At the r2SCAN level, a Zn atom (bonded to 4 O at 1.94 to 2.04 Å) (the lower in coupling of 2 such) in amorphous In-Ga-Zn-O (In:Ga:Zn = 1:3:6) (defect-free, melt-quenched sample 6) (remark: such values missed their lab check; a learned potential made the glass) shows a ⁶⁷Zn NMR quadrupolar coupling parameter C_Q of -8.9 MHz and an asymmetry η_Q of the quadrupole coupling tensor of 0.72.